Simulation summary

Q: What does r2SCAN meta-GGA give for Pt5 Sr1 (P6/mmm, #191) (-1.2% (10-10) biaxial strain)?
A: The density of electronic states g(E) within roughly 0.2 eV on either side of the Fermi level is 0.550 states/eV per atom, the E_strain is 5.099 meV/atom and the mean in-plane normal stress in the tension-positive convention is -3.817 GPa.

Task: estimate the PET-OMAD-S+D3(BJ) (machine-learned potential) result for As2 S1 Se2 (C2/m, #12).
Answer: V/N 21 Å³ per atom